Calculated properties

* jacobsite (manganous ferrite), O 1s: r2SCAN+U binding energy from the valence band top 529.11 eV
* dinickel orthosilicate [Fd-3m], O 1s: r2SCAN+U binding energy from the valence band top 529.35 eV
* Sn2O(CO3) [P212121], O 1s: HSE binding energy from the valence band top 529.09 eV
* Bi2MgHfO6 [P21/c], Bi 4f7/2: HSE binding energy from the valence band top 155.66 eV
* WO3 [P21/c], W 4f7/2 core level: HSE binding energy from the valence band top 32.51 eV
* kesterite Cu2ZnSnSe4 [I-4], Sn 3d core level, reference: white tin, in space group 141: r²SCAN binding energy from the valence band top 486.06 eV, binding energy shift 1.16 eV, initial state part of the shift 0.81 eV, screening part of the shift 0.35 eV
* luzonite-type InGa3P4 [P-43m], P 2p core level, reference: CoP, in space group 62: r²SCAN binding energy from the valence band top 127.87 eV, binding energy shift -1.63 eV, initial state part of the shift -2.05 eV, screening part of the shift 0.42 eV
* MgZnO2 [Pmc21], Zn 2p3/2: HSE binding energy from the valence band top 1016.12 eV
* barium zirconium oxide [I4/mcm], Ba 3d, reference: barium, in space group 229: r²SCAN binding energy from the valence band top 778.11 eV, binding energy shift -2.39 eV, initial state part of the shift -4.21 eV, screening part of the shift 1.82 eV
* indium manganite [P63/mmc], Mn 2p3/2: r2SCAN+U binding energy from the valence band top 642.15 eV
* gamma-Ba4Ta2O9 [P63/m], O 1s, reference: IrO2, in space group 136: r²SCAN binding energy from the valence band top 527.67 eV, binding energy shift -2.33 eV, initial state part of the shift -3.86 eV, screening part of the shift 1.53 eV
* AZTS [I-42m], Ag 3d5/2: HSE binding energy from the valence band top 364.97 eV